First-principles data

PBEsol ΔSCF on r2SCAN+rVV10 geometries run on α-cristobalite SiO2(101) with 4.9 Q³ silanols/nm², surface O atom (bonded to H and Si, and to Hf of the adsorbate; level with the adsorbate-free surface's top heavy atom) beside the adsorbed product of the step O-Hf(NEt2)3* → O-Hf(NEt2)(NEtCHMe)* + HNEt2 (earlier: Hf(NEt2)4 binds at O-H and loses NEt2 as HNEt2), coverage 0.61 per nm² (remark: its lab check passed, but had no case like this; the product may have lower forms) finished: BE(O 1s) relative to E_vac of the surface prior to adsorption (single-line experimental calibration) = 539.54 eV, oxygen 1s core-electron binding energy shift (ΔCEBE) from the same level in the substrate = 1.59 eV